crystal; space group; method; volume per atom [Å^3/atom]
NbHfB2; Amm2, orthorhombic; vdW-DF3-opt1; 12